With PBEsol, we obtain for Si: the Si(001) surface with 1 N and 1 H added, and 3 Si removed, structure da9979 an energy relative to the starting structure of -0.55 eV.